## NaHS in P21/m
HSE12 results
mean atomic volume: 17.2 A^3/atom